β-GaS (P63/mmc) by r2SCAN+rVV10 => one-dimensional r.m.s. amplitude of vibration of gallium atoms at 0 K 0.045 Å, one-dimensional r.m.s. amplitude of vibration of sulfur atoms at 0 K 0.051 Å
CaBe2P2 (#164) by DFT (r2SCAN) => one-dimensional r.m.s. amplitude of vibration of calcium atoms at 0 K 0.048 Å, one-dimensional r.m.s. amplitude of vibration of beryllium atoms at 0 K 0.070 Å, one-dimensional r.m.s. amplitude of vibration of phosphorus atoms at 0 K 0.047 Å
V5Ge3 (#193) by DFT (r2SCAN) => one-dimensional r.m.s. amplitude of vibration of vanadium atoms at 0 K 0.042 Å, one-dimensional r.m.s. amplitude of vibration of germanium atoms at 0 K 0.037 Å
BeCdGe2As4 (#82) by DFT (r2SCAN) => one-dimensional r.m.s. amplitude of vibration of beryllium atoms at 0 K 0.071 Å, one-dimensional r.m.s. amplitude of vibration of cadmium atoms at 0 K 0.043 Å, one-dimensional r.m.s. amplitude of vibration of germanium atoms at 0 K 0.041 Å, one-dimensional r.m.s. amplitude of vibration of arsenic atoms at 0 K 0.041 Å
SrNi(SO4)2 (#148) by r2SCAN+U => one-dimensional r.m.s. amplitude of vibration of strontium atoms at 0 K 0.046 Å, one-dimensional r.m.s. amplitude of vibration of nickel atoms at 0 K 0.041 Å, one-dimensional r.m.s. amplitude of vibration of sulfur atoms at 0 K 0.040 Å, one-dimensional r.m.s. amplitude of vibration of oxygen atoms at 0 K 0.059 Å
Hf2N2Se (#164) by DFT (r2SCAN) => one-dimensional r.m.s. amplitude of vibration of hafnium atoms at 0 K 0.027 Å, one-dimensional r.m.s. amplitude of vibration of nitrogen atoms at 0 K 0.049 Å, one-dimensional r.m.s. amplitude of vibration of selenium atoms at 0 K 0.039 Å
RbMnF4 (#14) by r2SCAN+U => one-dimensional r.m.s. amplitude of vibration of rubidium atoms at 0 K 0.053 Å, one-dimensional r.m.s. amplitude of vibration of manganese atoms at 0 K 0.042 Å, one-dimensional r.m.s. amplitude of vibration of fluorine atoms at 0 K 0.069 Å
Mn2AlCr3S8 (#166) by DFT (r2SCAN) => one-dimensional r.m.s. amplitude of vibration of manganese atoms at 0 K 0.046 Å, one-dimensional r.m.s. amplitude of vibration of aluminum atoms at 0 K 0.052 Å, one-dimensional r.m.s. amplitude of vibration of chromium atoms at 0 K 0.041 Å, one-dimensional r.m.s. amplitude of vibration of sulfur atoms at 0 K 0.048 Å
InSnSe (#164) by r2SCAN+rVV10 => one-dimensional r.m.s. amplitude of vibration of indium atoms at 0 K 0.046 Å, one-dimensional r.m.s. amplitude of vibration of tin atoms at 0 K 0.049 Å, one-dimensional r.m.s. amplitude of vibration of selenium atoms at 0 K 0.049 Å
LaRuSi2 (P21/m) by DFT (r2SCAN) => one-dimensional r.m.s. amplitude of vibration of lanthanum atoms at 0 K 0.034 Å, one-dimensional r.m.s. amplitude of vibration of ruthenium atoms at 0 K 0.033 Å, one-dimensional r.m.s. amplitude of vibration of silicon atoms at 0 K 0.049 Å
Y5Ir3 (#130) by DFT (r2SCAN) => one-dimensional r.m.s. amplitude of vibration of yttrium atoms at 0 K 0.041 Å, one-dimensional r.m.s. amplitude of vibration of iridium atoms at 0 K 0.035 Å
Ca2BiScO6 (P21/c) by DFT (r2SCAN) => one-dimensional r.m.s. amplitude of vibration of calcium atoms at 0 K 0.049 Å, one-dimensional r.m.s. amplitude of vibration of bismuth atoms at 0 K 0.026 Å, one-dimensional r.m.s. amplitude of vibration of scandium atoms at 0 K 0.040 Å, one-dimensional r.m.s. amplitude of vibration of oxygen atoms at 0 K 0.059 Å
Na2UBr6 (#164) by r2SCAN+U => one-dimensional r.m.s. amplitude of vibration of sodium atoms at 0 K 0.081 Å, one-dimensional r.m.s. amplitude of vibration of uranium atoms at 0 K 0.036 Å, one-dimensional r.m.s. amplitude of vibration of bromine atoms at 0 K 0.058 Å
Sm2Zn(SO4)2(TeO3)2 (P-1) by DFT (r2SCAN) => one-dimensional r.m.s. amplitude of vibration of samarium atoms at 0 K 0.033 Å, one-dimensional r.m.s. amplitude of vibration of zinc atoms at 0 K 0.043 Å, one-dimensional r.m.s. amplitude of vibration of tellurium atoms at 0 K 0.035 Å, one-dimensional r.m.s. amplitude of vibration of sulfur atoms at 0 K 0.042 Å, one-dimensional r.m.s. amplitude of vibration of oxygen atoms at 0 K 0.062 Å
AgMo3O6(PO4)2 (P21/m) by r2SCAN+U => one-dimensional r.m.s. amplitude of vibration of silver atoms at 0 K 0.052 Å, one-dimensional r.m.s. amplitude of vibration of molybdenum atoms at 0 K 0.034 Å, one-dimensional r.m.s. amplitude of vibration of phosphorus atoms at 0 K 0.039 Å, one-dimensional r.m.s. amplitude of vibration of oxygen atoms at 0 K 0.062 Å
DyBi2O4I (#123) by DFT (r2SCAN) => one-dimensional r.m.s. amplitude of vibration of dysprosium atoms at 0 K 0.032 Å, one-dimensional r.m.s. amplitude of vibration of bismuth atoms at 0 K 0.030 Å, one-dimensional r.m.s. amplitude of vibration of oxygen atoms at 0 K 0.056 Å, one-dimensional r.m.s. amplitude of vibration of iodine atoms at 0 K 0.044 Å
Cu3InO6 (#65) by DFT (r2SCAN) => one-dimensional r.m.s. amplitude of vibration of copper atoms at 0 K 0.036 Å, one-dimensional r.m.s. amplitude of vibration of indium atoms at 0 K 0.036 Å, one-dimensional r.m.s. amplitude of vibration of oxygen atoms at 0 K 0.053 Å
ordered Ge0.4375Si0.5625 (#6) by DFT (r2SCAN) => one-dimensional r.m.s. amplitude of vibration of germanium atoms at 0 K 0.040 Å, one-dimensional r.m.s. amplitude of vibration of silicon atoms at 0 K 0.048 Å
BiMgO3 (R3) by DFT (r2SCAN) => one-dimensional r.m.s. amplitude of vibration of bismuth atoms at 0 K 0.029 Å, one-dimensional r.m.s. amplitude of vibration of magnesium atoms at 0 K 0.052 Å, one-dimensional r.m.s. amplitude of vibration of oxygen atoms at 0 K 0.058 Å
AsP (#166) by r2SCAN+rVV10 => one-dimensional r.m.s. amplitude of vibration of arsenic atoms at 0 K 0.044 Å, one-dimensional r.m.s. amplitude of vibration of phosphorus atoms at 0 K 0.052 Å
NaSmGeO4 (Pnma) by DFT (r2SCAN) => one-dimensional r.m.s. amplitude of vibration of sodium atoms at 0 K 0.065 Å, one-dimensional r.m.s. amplitude of vibration of samarium atoms at 0 K 0.032 Å, one-dimensional r.m.s. amplitude of vibration of germanium atoms at 0 K 0.036 Å, one-dimensional r.m.s. amplitude of vibration of oxygen atoms at 0 K 0.059 Å
Mn2SnSe4 (#62) by r2SCAN+rVV10 => one-dimensional r.m.s. amplitude of vibration of manganese atoms at 0 K 0.055 Å, one-dimensional r.m.s. amplitude of vibration of tin atoms at 0 K 0.040 Å, one-dimensional r.m.s. amplitude of vibration of selenium atoms at 0 K 0.045 Å
La2P4O13 (#15) by DFT (r2SCAN) => one-dimensional r.m.s. amplitude of vibration of lanthanum atoms at 0 K 0.033 Å, one-dimensional r.m.s. amplitude of vibration of phosphorus atoms at 0 K 0.042 Å, one-dimensional r.m.s. amplitude of vibration of oxygen atoms at 0 K 0.062 Å
Sr7H12Cl2 (#174) by DFT (r2SCAN) => one-dimensional r.m.s. amplitude of vibration of strontium atoms at 0 K 0.043 Å, one-dimensional r.m.s. amplitude of vibration of hydrogen atoms at 0 K 0.146 Å, one-dimensional r.m.s. amplitude of vibration of chlorine atoms at 0 K 0.059 Å
MnPt5 (Cmmm) by DFT (r2SCAN) => one-dimensional r.m.s. amplitude of vibration of manganese atoms at 0 K 0.041 Å, one-dimensional r.m.s. amplitude of vibration of platinum atoms at 0 K 0.029 Å
krieselite (Al2GeO4F2) by DFT (r2SCAN) => one-dimensional r.m.s. amplitude of vibration of aluminum atoms at 0 K 0.042 Å, one-dimensional r.m.s. amplitude of vibration of germanium atoms at 0 K 0.032 Å, one-dimensional r.m.s. amplitude of vibration of oxygen atoms at 0 K 0.050 Å, one-dimensional r.m.s. amplitude of vibration of fluorine atoms at 0 K 0.056 Å
K3Pt2O4 (#63) by DFT (r2SCAN) => one-dimensional r.m.s. amplitude of vibration of potassium atoms at 0 K 0.060 Å, one-dimensional r.m.s. amplitude of vibration of platinum atoms at 0 K 0.032 Å, one-dimensional r.m.s. amplitude of vibration of oxygen atoms at 0 K 0.061 Å
Al7C3N3 (#186) by DFT (r2SCAN) => one-dimensional r.m.s. amplitude of vibration of aluminum atoms at 0 K 0.044 Å, one-dimensional r.m.s. amplitude of vibration of carbon atoms at 0 K 0.050 Å, one-dimensional r.m.s. amplitude of vibration of nitrogen atoms at 0 K 0.050 Å
Ni2B (I4/mcm) by DFT (r2SCAN) => one-dimensional r.m.s. amplitude of vibration of nickel atoms at 0 K 0.038 Å, one-dimensional r.m.s. amplitude of vibration of boron atoms at 0 K 0.060 Å
1:2 ordered perovskite Ba3CoTa2O9 by r2SCAN+U => one-dimensional r.m.s. amplitude of vibration of barium atoms at 0 K 0.035 Å, one-dimensional r.m.s. amplitude of vibration of cobalt atoms at 0 K 0.040 Å, one-dimensional r.m.s. amplitude of vibration of tantalum atoms at 0 K 0.026 Å, one-dimensional r.m.s. amplitude of vibration of oxygen atoms at 0 K 0.058 Å
CuInSe2 (#121) by r2SCAN+rVV10 => one-dimensional r.m.s. amplitude of vibration of copper atoms at 0 K 0.059 Å, one-dimensional r.m.s. amplitude of vibration of indium atoms at 0 K 0.045 Å, one-dimensional r.m.s. amplitude of vibration of selenium atoms at 0 K 0.048 Å
BiCoO(AsO4) (#2) by r2SCAN+U => one-dimensional r.m.s. amplitude of vibration of bismuth atoms at 0 K 0.032 Å, one-dimensional r.m.s. amplitude of vibration of cobalt atoms at 0 K 0.043 Å, one-dimensional r.m.s. amplitude of vibration of arsenic atoms at 0 K 0.036 Å, one-dimensional r.m.s. amplitude of vibration of oxygen atoms at 0 K 0.059 Å